1. Cu3Al5 in P-6m2: DFT-HSE06 average volume per atom 14.3 Å³/atom
2. tetragonal LiAlI₄ in I4̄: PET-OMAD-S+D3(BJ) (machine-learned potential) average volume per atom 34.1 Å³/atom
3. 1T-HfSe2 in P-3m1, -1% uniaxial strain along [0001]: r2SCAN+rVV10 average volume per atom 25.0 Å³/atom
4. rhombohedral BSiAsN₄ in R3: MACE-MPA-0 (machine-learned potential) average volume per atom 13.2 Å³/atom
5. monoclinic ScInTe₃ in P2₁/m: DFT-r2SCAN average volume per atom 34.7 Å³/atom
6. CdGaAsS in R3m: BEEF-vdW average volume per atom 25.2 Å³/atom
7. orthorhombic Al₆P₅As in Pmm2: DFT-PBEsol average volume per atom 20.8 Å³/atom
8. TaFeIrZn in F-43m: r2SCAN+rVV10 average volume per atom 13.7 Å³/atom